DFT results

When an O atom (bonded to 2 In and 2 Zn; 3.18 Å from the defect) at an O vacancy (charge 0; the missing O was bonded to 1 In and 3 Zn; nearest metals Zn at 1.7 Å, Zn at 1.8 Å, In at 2.0 Å, Zn at 2.4 Å and In at 3.3 Å) in indium zinc oxide (amorphous, 1 In per 3 Zn) is calculated with LAK on r²SCAN geometries (remark: such values missed their lab check; a learned potential made the glass), the electric quadrupole coupling constant C_Q of the O-17 nucleus is -1.29 MHz.
We ran LAK on r²SCAN geometries on an O atom (bonded to 2 Ga and 1 Zn; 3.77 Å from the defect) at interstitial H (charge +1; as a hydroxyl; nearest metals In at 2.6 Å, In at 2.7 Å, Ga at 3.0 Å, Ga at 3.0 Å and Zn at 3.4 Å) in amorphous InGaZnO4 (remark: such values missed their lab check; a learned potential made the glass) and found that its electric quadrupole coupling constant C_Q of the O-17 nucleus is 4.19 MHz.
We ran r²SCAN on an O atom (bonded to 1 Ga and 2 Zn; 1.59 Å from the defect) at interstitial H (charge -1; as a hydroxyl; nearest metals Zn at 2.2 Å, Ga at 2.3 Å, Zn at 2.5 Å, Zn at 2.6 Å and Zn at 2.7 Å) in amorphous Ga-Zn oxide (Ga:Zn = 1:5) (remark: such values missed their lab check; a learned potential made the glass; metals trap two of the electrons, and in HSE06 such forms are almost never as stable as charge +1; includes a lasting rearrangement of the glass) and found that its electric quadrupole coupling constant C_Q of the O-17 nucleus is 4.32 MHz and its quadrupolar asymmetry parameter ηQ is 0.58.
We ran r²SCAN on an O atom (bonded to 2 In, 1 Ga and 1 Zn; 3.92 Å from the defect) at interstitial H (charge -1; as a hydroxyl; nearest metals In at 2.5 Å, In at 2.6 Å, In at 2.6 Å, In at 2.7 Å and Zn at 3.4 Å) in amorphous In-Ga-Zn-O (In:Ga:Zn = 5:1:3) (remark: such values missed their lab check; a learned potential made the glass; it may ionize in a larger cell; metals trap two of the electrons, and in HSE06 such forms are almost never as stable as charge +1; includes a lasting rearrangement of the glass; the sign means little, as η is near 1) and found that its electric quadrupole coupling constant C_Q of the O-17 nucleus is 1.20 MHz and its quadrupolar asymmetry parameter ηQ is 0.91.
We ran HSE06 on r²SCAN geometries on an O atom (bonded to 2 In and 1 Zn at 2.04 to 2.11 Å) in indium zinc oxide (amorphous, 1 In per 1 Zn) (pristine, quenched model 3) (remark: such values missed their lab check; a learned potential made the glass) and found that its electric quadrupole coupling constant C_Q of the O-17 nucleus is 3.86 MHz.
When an O atom (bonded to 3 Ga at 1.85 to 1.97 Å) (the higher in coupling of 2 such) in gallium zinc oxide (amorphous, 5 Ga per 1 Zn) (pristine, quenched model 2) is calculated with r²SCAN with semicore states (remark: such values missed their lab check; a learned potential made the glass), the electric quadrupole coupling constant C_Q of the O-17 nucleus is 6.04 MHz.
We ran HSE06 on r²SCAN geometries on an O atom (bonded to 1 In and 2 Ga; 3.31 Å from the defect) at interstitial H (charge +1; as a hydroxyl; nearest metals Ga at 2.5 Å, Ga at 2.6 Å, In at 2.7 Å, Ga at 2.7 Å and In at 2.9 Å) in amorphous In-Ga oxide (In:Ga = 1:2) (remark: such values missed their lab check; a learned potential made the glass; includes a lasting rearrangement of the glass) and found that its electric quadrupole coupling constant C_Q of the O-17 nucleus is 5.68 MHz.
We ran r²SCAN with semicore states on an O atom (bonded to 2 In and 1 Ga at 1.81 to 2.10 Å) in amorphous In-Ga-Zn-O (In:Ga:Zn = 1:1:2) (pristine, quenched model 6) (remark: such values missed their lab check; a learned potential made the glass) and found that its electric quadrupole coupling constant C_Q of the O-17 nucleus is 4.40 MHz.
We ran HSE06 on r²SCAN geometries on an O atom (bonded to 2 Ga and 1 Zn; 2.84 Å from the defect) at interstitial H (charge +1; as a hydroxyl; nearest metals Zn at 2.2 Å, Zn at 2.4 Å, Ga at 2.4 Å, Zn at 2.5 Å and Zn at 2.5 Å) in amorphous In-Ga-Zn-O (In:Ga:Zn = 1:3:2) (remark: such values missed their lab check; a learned potential made the glass) and found that its electric quadrupole coupling constant C_Q of the O-17 nucleus is 4.67 MHz.
We ran r²SCAN on an O atom (bonded to 1 In and 2 Zn; 3.73 Å from the defect) at interstitial H (charge -1; as a hydroxyl; nearest metals Zn at 2.4 Å, Zn at 2.5 Å, In at 2.6 Å, In at 2.6 Å and In at 2.8 Å) in indium zinc oxide (amorphous, 1 In per 2 Zn) (remark: such values missed their lab check; a learned potential made the glass; it may ionize in a larger cell; metals trap two of the electrons, and in HSE06 such forms are almost never as stable as charge +1; includes a lasting rearrangement of the glass) and found that its electric quadrupole coupling constant C_Q of the O-17 nucleus is 3.82 MHz and its quadrupolar asymmetry parameter ηQ is 0.56.
When an O atom (bonded to 2 In and 2 Zn at 1.93 to 2.26 Å) in amorphous In-Ga-Zn-O (In:Ga:Zn = 1:3:6) (pristine, quenched model 3) is calculated with r²SCAN (remark: such values missed their lab check; a learned potential made the glass), the electric quadrupole coupling constant C_Q of the O-17 nucleus is -2.70 MHz and the quadrupolar asymmetry parameter ηQ is 0.67.
We ran LAK on r²SCAN geometries on an O atom (bonded to 1 In and 2 Ga; 2.76 Å from the defect) at interstitial H (charge -1; as H on metal; nearest metals Ga at 1.5 Å, In at 1.9 Å, In at 3.1 Å, Ga at 3.2 Å and Ga at 3.2 Å) in indium gallium oxide (amorphous, 1 In per 1 Ga) (remark: such values missed their lab check; a learned potential made the glass; usually not the lowest form at this charge) and found that its electric quadrupole coupling constant C_Q of the O-17 nucleus is 4.44 MHz.